PBEsol on HSE06 geometries gives the Sc–Ta complex (Sc_Hf–Ta_Hf) in monoclinic HfO2 [P2_1/c] (charge -1, spin 1/2, about C1 symmetry, nucleus: O with 1 Ta at 2.02 Å and 2 Hf at 2.07 to 2.12 Å, 2.02 Å from the atom with the most spin) an isotropic ¹⁷O hyperfine coupling a of 3.54 MHz, an axial ¹⁷O hyperfine coupling b (A∥ = a + 2b) of -2.85 MHz and a net spin on the atom (in its Voronoi cell) of 0.036 electrons.
DD-PBE0 on HSE06 geometries predicts that Ge on Y's site next to N on O's site in cubic Y2O3 [Ia-3] (charge +1, spin 1/2, on the Y site with 6 O at a mean 2.28 Å, about C1 symmetry, nucleus: O with 4 Y at 2.19 to 2.31 Å, 4.69 Å from the atom with the most spin) has an isotropic ¹⁷O hyperfine coupling a of -2.99 MHz, an axial ¹⁷O hyperfine coupling b (A∥ = a + 2b) of -1.16 MHz, a quadrupole coupling eQVzz/h of ¹⁷O of -0.85 MHz and a net spin on the atom (in its Voronoi cell) of 0.006 electrons.
HSE06 hybrid DFT predicts that Co replacing Zr in monoclinic ZrO2 [P2_1/c] (charge -1, spin 2, about C1 symmetry, nucleus: O with 1 Co at 1.95 Å and 2 Zr at 2.08 to 2.14 Å, 1.95 Å from the atom with the most spin) has an isotropic ¹⁷O hyperfine coupling a of -17.3 MHz, an axial ¹⁷O hyperfine coupling b (A∥ = a + 2b) of 3.63 MHz, a quadrupole coupling eQVzz/h of ¹⁷O of -2.76 MHz, a field-gradient asymmetry η of 0.31, a net spin on the atom (in its Voronoi cell) of 0.160 electrons and a net s spin on the atom (in its PAW sphere) of 0.009 electrons.
PBEsol on HSE06 geometries gives Ir replacing Ti in rutile (TiO2) (charge +2, spin 3/2, about D2h symmetry, nucleus: O with 3 Ti at 1.95 to 1.97 Å, 3.54 Å from the atom with the most spin, mean of 4 alike) an isotropic ¹⁷O hyperfine coupling a of -0.87 MHz, an axial ¹⁷O hyperfine coupling b (A∥ = a + 2b) of 0.44 MHz, a quadrupole coupling eQVzz/h of ¹⁷O of 1.12 MHz and a net spin on the atom (in its Voronoi cell) of 0.015 electrons.